Calculated properties

HfNb3Al2C2 [P3m1] was studied in GGA-PBE, where its density of states within about 0.4 eV of the Fermi level equals 0.352 states/eV per atom. Within GGA-PBEsol, Al substituting for Si (3-fold site) in Si2CGe [R3m] (1 in 14) (remark: doubtful) is found to have a density of states within about 0.4 eV of the Fermi level of 0.214 states/eV per atom. Within GGA-PBEsol, lautite (CuAsS) [Pnma] is found to have a density of states within about 0.4 eV of the Fermi level of 0.109 states/eV per atom. Neutral carbon in an interstitial position in LaIr3 [C2/m] (36-atom supercell) was studied in GGA-PBE, where its density of states within about 0.4 eV of the Fermi level equals 0.831 states/eV per atom. A neutral aluminum-on-nickel antisite defect (site 1 of 2) in Co2Ni3Al5 [Cmmm] (40-atom supercell) was studied in DFT-LDA, where its density of states within about 0.4 eV of the Fermi level equals 0.461 states/eV per atom. Within GGA-PBEsol, the neutral germanium vacancy in Pt2GeSi [Pmma] (32-atom supercell) is found to have a density of states within about 0.4 eV of the Fermi level of 0.202 states/eV per atom. Within GGA-PBEsol, a lead-on-tin substitution (site 1 of 3) in Au2CuSn3 [P-3m1] (1-in-18 replacement) is found to have a density of states within about 0.4 eV of the Fermi level of 0.330 states/eV per atom. Ti6VW3Si6 [P312] was studied in optB88-vdW (remark: doubtful: the average over energy may be far from the value at the Fermi level itself, and can even change the other way), where its density of states within about 0.4 eV of the Fermi level equals 0.706 states/eV per atom. MgMn6Sn5Ge [P6mm] was studied in DFT-LDA, where its density of states within about 0.4 eV of the Fermi level equals 0.739 states/eV per atom, its spin polarisation near the Fermi level equals -22.92 % and its largest spin moment on one atom equals 2.487 μB. Within GGA-PBE, FeCoNi [P3m1] is found to have a density of states within about 0.4 eV of the Fermi level of 1.192 states/eV per atom, a spin polarisation near the Fermi level of -58.99 % and a largest spin moment on one atom of 2.539 μB. Within GGA-PBE, a carbon-on-nitrogen substitution (next to 2 Nb and 3 Ta) in TaNbN2 [P-6] (1-in-18 replacement) is found to have a density of states within about 0.4 eV of the Fermi level of 0.102 states/eV per atom. Within DFT-LDA, TaNb4N5 [Amm2] is found to have a density of states within about 0.4 eV of the Fermi level of 0.147 states/eV per atom. Within rev-vdW-DF2, TiMoS2Se2 [P3m1] is found to have a density of states within about 0.4 eV of the Fermi level of 0.306 states/eV per atom. Within r2SCAN meta-GGA, a zirconium-on-niobium substitution in ScTaNb2Re2 [Imm2] (Zr doping level: 25%) is found to have a density of states within about 0.4 eV of the Fermi level of 0.532 states/eV per atom. A neutral Ti vacancy in TiS2 [P-3m1] (27-atom cell) was studied in r²SCAN+rVV10, where its density of states within about 0.4 eV of the Fermi level equals 0.343 states/eV per atom. Within PW91, B2 AlRh [Pm-3m] (remark: doubtful) is found to have a density of states within about 0.4 eV of the Fermi level of 0.308 states/eV per atom. Pt3PdSi4 [Pm] was studied in GGA-PBEsol, where its density of states within about 0.4 eV of the Fermi level equals 0.260 states/eV per atom. LuNbSe4 [P-6m2] (ε_biaxial = -1%, strain plane (0001)) was studied in GGA-PBE (remark: doubtful), where its density of states within about 0.4 eV of the Fermi level equals 0.767 states/eV per atom. V3Co [Pm-3n] was studied in GGA-PBE, where its density of states within about 0.4 eV of the Fermi level equals 1.028 states/eV per atom. Within GGA-PBEsol, Hf5ZrN6 [P2/m] is found to have a density of states within about 0.4 eV of the Fermi level of 0.292 states/eV per atom. The neutral carbon vacancy (site 3 of 3) in Al8C3Si3 [P1] (28-atom supercell) was studied in PW91, where its density of states within about 0.4 eV of the Fermi level equals 0.262 states/eV per atom. Within r²SCAN+D3(BJ), Hf2ZrSe3Te3 [P3m1] is found to have a density of states within about 0.4 eV of the Fermi level of 0.171 states/eV per atom. Ga substituting for Si (site 1 of 3) in Ti2GeSi3 [C222] (16.7% Ga) was studied in r2SCAN meta-GGA, where its density of states within about 0.4 eV of the Fermi level equals 0.416 states/eV per atom. Within GGA-PBEsol, ZrPtSi2 [Pmn21] is found to have a density of states within about 0.4 eV of the Fermi level of 0.342 states/eV per atom. The (11-20) surface of NiAs-type CrTe [P63/mmc] (8.1 Å film) was studied in r2SCAN meta-GGA, where its density of states within about 0.4 eV of the Fermi level equals 0.354 states/eV per atom, its spin polarisation near the Fermi level equals 90.99 % and its largest spin moment on one atom equals 3.945 μB. Within revPBE, Ga substituting for Si (site 3 of 4) in HfTiSi4 [Amm2] (5% Ga) is found to have a density of states within about 0.4 eV of the Fermi level of 0.260 states/eV per atom. TaNbCN [P3m1] was studied in GGA-PBE, where its density of states within about 0.4 eV of the Fermi level equals 0.490 states/eV per atom. FeB-type hafnium monosilicide [Pnma] was studied in GGA-PBEsol, where its density of states within about 0.4 eV of the Fermi level equals 0.276 states/eV per atom. Within GGA-PBEsol, Sc substituting for Ti in TiW [Cmmm] (1 in 16) is found to have a density of states within about 0.4 eV of the Fermi level of 1.234 states/eV per atom. A fluorine-on-carbon substitution (site 3 of 3) in Ti8C5 [R-3m] (1-in-10 replacement) was studied in GGA-PBEsol, where its density of states within about 0.4 eV of the Fermi level equals 0.508 states/eV per atom. Within DFT-LDA, B2 MgTl [Pm-3m] is found to have a density of states within about 0.4 eV of the Fermi level of 0.389 states/eV per atom. Within r2SCAN meta-GGA, the neutral scandium vacancy in Y3ScCu4 [Im-3m] (32-atom supercell) is found to have a density of states within about 0.4 eV of the Fermi level of 0.677 states/eV per atom.